PBEsol run on polar orthorhombic (Pca21) ZrO2 with Yb on 12.5% of the cation sites and compensating vacancies on 3.12% of the O sites, cell and ions relaxed to zero stress, single Zr28Yb4O62 SQS cell, single-domain state, 1 along the long axis, 3 along P measured from the fluorite phase (remark: not checked against measurements; uncertain, as one strain is very soft) finished: piezoelectric constant d31 = 3.5 pm/V, piezoelectric constant d32 = -4.4 pm/V, piezoelectric constant d15 = -0.1 pm/V, piezoelectric constant d24 = 22.6 pm/V
r2SCAN-D4//ωB97X-D3(BJ) run on the gas-phase dissociative electron attachment e⁻ + Ga(O)H → GaO + H⁻ (remark: not checked against measurements) finished: thermochemical threshold energy at 0 K = 2.26 eV
DD-PBE0 run on O-site N in amorphous In-Ga mixed oxide ([In]:[Ga] = 1:1), O site, originally CN = 3 with r(O–Ga) = 1.84, 1.85 Å and r(O–In) = 2.18 Å (remark: a learned potential made the glass; not checked against measurements, and a related check on crystals missed; a single hole may be bound too weakly; one site in one model) finished: transition level below conduction band (+1/0) = 1.98 eV, transition level below conduction band (0/-1) = 1.43 eV, transition level above valence band (+1/0) = 1.50 eV, transition level above valence band (0/-1) = 2.05 eV
r2SCAN-D4//rev-vdW-DF2 run on solid Y(C5HMe4)3 (C5HMe4 has SMILES Cc1c(C)c(C)[cH-]c1C), molecular crystal, SG R-3, 2 f.u./primitive cell (remark: the same calculation in rev-vdW-DF2 missed its lab check on differences between like compounds; melting and decomposition are ignored; this method overstates metal-organics' vapor pressures, on average over tenfold) finished: log10 of the vapor pressure in Pa (25 °C) = -5.2, log10 of the vapor pressure in Pa (200 °C) = 3.0, log10 of the vapor pressure in Pa (250 °C) = 4.4, log10 of the vapor pressure in Pa (300 °C) = 5.4, sublimation temperature at a vapor pressure of 1 Torr = 444 K
scalar-relativistic PBE0 run on isolated neutral Mo–Lu diatomic system, lowest-lying state found, central collision (b = 0), energy in the centre-of-mass frame (remark: not checked against measurements) finished: distance of closest approach (at 1 eV) = 1.894 Å, distance of closest approach (at 3 eV) = 1.785 Å, distance of closest approach (at 10 eV) = 1.601 Å, distance of closest approach (at 30 eV) = 1.395 Å, distance of closest approach (at 100 eV) = 1.149 Å, distance of closest approach (at 300 eV) = 0.928 Å
r2SCAN+rVV10 run on GaN:B (20.8 cat%), layered hexagonal structure with the layers fixed flat, zero pressure, one Ga38B10N48 SQS (remark: not checked against measurements) finished: energy relative to the wurtzite phase = 407.8 meV per formula unit
ωB97X-D3(BJ) run on gas-phase abstraction reaction of Ga(C2H5)3 with OH to give Ga(CH3CH)(C2H5)2 and H2O finished: C-H distance (reacting bond in the first reactant) = 1.11 Å, C-H Mayer bond order (reacting bond in the first reactant) = 0.92, Hirshfeld charge on the Ga in the first reactant = 0.50 e, Hirshfeld charge on the C at the reaction site in the first reactant = -0.23 e
r2SCAN+rVV10//rev-vdW-DF2 run on TaF4 adsorbate on TaSi2(10-12), Si-terminated (remark: the same calculation in rev-vdW-DF2 missed its lab check) finished: adsorption energy (negative if bound) = -2.52 eV, formation energy (against Ta(s), HF(g) and H2(g)) = -5.66 eV
r²SCAN run on O at an interstitial site in amorphous InGaZnO4 formed by cooling at 3 K/ps, site of a peroxide dumbbell at defect charge 0, one O lying 2.05 Å from Zn and 2.24 and 2.26 Å from two In, its partner 2.13 and 2.17 Å from two In (remark: a learned potential made the glass; not checked against measurements, and a related check on crystals missed; the RPA puts such levels lower in energy; one site in one model; includes a lasting rearrangement of the glass) finished: transition level below conduction band (0/-2) = 0.81 eV
r²SCAN run on baddeleyite-type HfO2, O_i defect, N↑ − N↓ equivalent to 0 μB at q = +2 and 1 μB at q = +1 (remark: one charge would lose its carrier to a band; from an extrapolated curve; such values missed their lab check) finished: relaxation energy (charge +2, from the geometry of charge +1) = 0.80 eV, Huang Rhys factor (charge +2, from the geometry of charge +1) = 17
r2SCAN+rVV10 run on substitutional F on the Se site in freestanding GaSe monolayer (remark: not checked against measurements) finished: formation energy when neutral (from F2 gas and solid Se) = -0.89 eV
ωB97M-V//ωB97X-D3(BJ) run on vapor-phase oxidative addition (OA) step Ru(CH2CHCHCH2)(CO)2 + HCl → RuH(CH2CHCHCH2)Cl(CO)2 (remark: this method missed its lab check on transition metals' reaction enthalpies; a species has a lower, rearranged form; the path may end in a higher isomer of the product) finished: reaction enthalpy at 298 K = -105.4 kJ/mol, Gibbs energy of reaction at 100 °C and 1 bar = -48.8 kJ/mol, Gibbs energy of reaction at 200 °C and 1 bar = -33.4 kJ/mol, Gibbs energy of reaction at 300 °C and 1 bar = -18.1 kJ/mol, Gibbs energy of reaction at 400 °C and 1 bar = -2.8 kJ/mol
BEEF-vdW on rev-vdW-DF2 geometries run on bare anatase TiO2(101), ordered monolayer of the phosphonic acid C2H7O3P (R-PO(OH)2 → RPO3H* + H*, R = ethyl, H* on a surface anion), 5.17 molecules per nm², 2 per cell (remark: this kind of calculation missed its lab check; such changes were mostly too negative; protons moved, so the layer isn't quite the equation's product) finished: change in work function on coating (the step in the vacuum level, with no band bending) = -1.53 eV
r2SCAN ΔSCF on r2SCAN+rVV10 geometries run on unpassivated silicon (100) in the p(2×2) tilted-dimer structure, Si atom (bonded to 3 Cl and Si) of intact adsorbed Si2Cl6, surface coverage 0.85 nm⁻² (remark: its lab check passed, but had no case like this; at best metastable, as a reacted form is lower; less sure, as electrons probably drifted into a level that the hole pulls down) finished: core-level Si 2p3/2 binding energy (from the vacuum level of the adsorbate-free surface, calibrated to one measured line) = 107.10 eV, core-level Si 2p3/2 binding-energy shift (relative to the substrate's own line) = 2.86 eV, final-state (screening) part of the Si 2p3/2 shift (relative to the substrate's own line) = 0.98 eV
HSE06 run on YZnGe in P6_3/mmc, r2SCAN-relaxed structure finished: mean Fermi velocity = 6.57 ×10⁵ m/s
r2SCAN + transition-state theory with a kT/h prefactor run on silicon dangling bond with three oxygen back bonds near the interface between SiO2 and Si(001) (model 2), 2.6 Å into the amorphous SiO2 from interface 1, total charge 0, reaction: Si-H + NH3 → Si-NH2 + H2 (remark: one path at one site in one model; not checked against measurements) finished: log10 of the zero-point-corrected forward rate per second (at 125 °C) = -12.5, log10 of the zero-point-corrected forward rate per second (at 400 °C) = -1.9, log10 of the zero-point-corrected reverse rate per second (at 125 °C) = -17.8, log10 of the zero-point-corrected reverse rate per second (at 400 °C) = -5.0